| Formula | Symmetry | Case | Method | Remark | Result |
|---|---|---|---|---|---|
| monoclinic HfO2 | P21/c | Ba on Hf's site next to a vacancy of O, charge -1, spin 1/2, on the O site with 3 Hf at a mean 2.08 Å, about C1 symmetry, nucleus: O with 4 Hf at 2.17 to 2.27 Å, 2.19 Å from the atom with the most spin | r²SCAN on HSE06 geometries | in a test radical the isotropic part was over 25% off the all-electron value | ¹⁷O A_iso -30.2 MHz; uniaxial hyperfine constant b of the oxygen-17 nucleus (A∥ = a + 2b) -6.41 MHz |
| α-Al2O3 | R-3c | Y on Al's site next to a vacancy of O, charge -1, spin 1/2, about C1 symmetry, nucleus: O with 4 Al at 1.84 to 2.05 Å, 2.99 Å from the atom with the most spin | DD-PBE0 on HSE06 geometries | - | ¹⁷O A_iso -57.3 MHz; uniaxial hyperfine constant b of the oxygen-17 nucleus (A∥ = a + 2b) -5.14 MHz; ¹⁷O NQCC 2.59 MHz; Voronoi spin population of the atom 0.042 electrons |
| monoclinic zirconia | P2₁/c, no. 14 | La_Zr-Si_Zr complex, charge 0, spin 1/2, about C1 symmetry, nucleus: O with 3 Zr at 2.03 to 2.14 Å, 2.66 Å from the atom with the most spin | PBEsol on HSE06 geometries | a lower, rearranged state exists | ¹⁷O A_iso -6.58 MHz; uniaxial hyperfine constant b of the oxygen-17 nucleus (A∥ = a + 2b) -9.79 MHz; ¹⁷O NQCC 0.01 MHz; Voronoi spin population of the atom 0.063 electrons |
| ordered Hf₀.₅Zr₀.₅O₂ | Pc, no. 7 | F_O-Ti_Hf complex, polar orthorhombic phase, Hf and Zr in alternate (001) planes, charge +2, spin 1/2, on the O site with 1 Hf and 2 Zr at a mean 2.11 Å, about C1 symmetry, nucleus: O with 2 Hf at 2.02 to 2.20 Å and 1 Zr at 2.15 Å, 4.99 Å from the atom with the most spin | HSE06 | - | ¹⁷O A_iso -2.83 MHz; uniaxial hyperfine constant b of the oxygen-17 nucleus (A∥ = a + 2b) -2.79 MHz; ¹⁷O NQCC 1.70 MHz; electric field gradient asymmetry parameter 0.35; Voronoi spin population of the atom 0.015 electrons; net p-electron spin within the atom's projector augmented-wave sphere 0.014 electrons |
| anatase titanium dioxide | - | Y_Ti-Hᵢ complex, charge +1, spin 1/2, about Cs symmetry, nucleus: O with 3 Ti at 1.92 to 2.00 Å, 2.67 Å from the atom with the most spin, mean of 2 alike | PBEsol on HSE06 geometries | a lower, rearranged state exists | ¹⁷O A_iso -7.83 MHz; uniaxial hyperfine constant b of the oxygen-17 nucleus (A∥ = a + 2b) -10.0 MHz; Voronoi spin population of the atom 0.063 electrons |